DFT results

Sn4AsS2Cl in Pm, monoclinic by DFT-LDA => density of states within about 0.4 eV of the Fermi level 0.120 states/eV per atom
EuGe2-type CaSi2 in P-3m1, trigonal, In on the Si site, 1-in-18 replacement by DFT (PBE) => density of states within about 0.4 eV of the Fermi level 0.188 states/eV per atom
Mn2NH in R-3m, neutral H vacancy, 28-atom cell by DFT (PBEsol) => density of states within about 0.4 eV of the Fermi level 0.599 states/eV per atom, spin polarisation near the Fermi level -5.49 %, net spin moment of the cell 25.76 μB, largest spin moment on one atom 1.912 μB
TiSn3Se8 in C2/m, monoclinic by PBE+D3(BJ) => density of states within about 0.4 eV of the Fermi level 0.272 states/eV per atom